First-principles data

Formula	Case	Method	Energy of mixing from GeSe and GeTe as such sheets [meV/atom]
Ge4Te3Se	sheet	DFT (PBE)	6.182
Ge2TeSe	2D sheet	PET-OMAD-S (machine-learned potential)	6.352